When the gas-phase reaction Mo(N(CH3)2)4 + cyclo[NHSiH2NHSiH2] → Mo(cyclo[NSiH2NHSiH2])(N(CH3)2)3 + HN(CH3)2 (second reactant: a molecular model of a silazane ring of two Si; surface modeled: silicon nitride) is calculated with ωB97M-V//ωB97X-D3(BJ), the Eckart tunneling factor at the highest transition state (100 °C) is 2.6, the Eckart tunneling factor at the highest transition state (200 °C) is 1.8, the Eckart tunneling factor at the highest transition state (300 °C) is 1.5 and the Eckart tunneling factor at the highest transition state (400 °C) is 1.3.
When Y on Zr's site next to interstitial H in HfZrO4 (space group Pc) (polar orthorhombic phase, Hf and Zr in alternate (001) planes, charge -1, spin 1/2, about C1 symmetry, nucleus: O with 2 Hf at 2.13 to 2.28 Å and 2 Zr at 2.14 to 2.21 Å, 2.21 Å from the atom with the most spin) is calculated with r²SCAN on HSE06 geometries (remark: this charge is never the stable one; the sign means little, as η is near 1), the quadrupole coupling eQVzz/h of ¹⁷O is 1.20 MHz.